Calculated properties

Compound	Symmetry	Functional	Computed VBM–CBM gap [eV]
Ca2CrO4	Pna21	hybrid DFT (HSE06)	3.5